At the B3LYP level, Na<sub>2</sub>ZrS<sub>3</sub> in C2/m shows a net moment of 0.00 μB/atom. According to r2SCAN, CoNi<sub>4</sub>Be<sub>8</sub> in R-3m (remark: the magnetic order is undecided) has a net moment of 0.00 μB/atom. According to r2SCAN, SrHfV<sub>2</sub>O<sub>8</sub> in P-1 has a net moment of 0.00 μB/atom. According to r2SCAN, TaWCN in Pmm2 has a net moment of 0.00 μB/atom.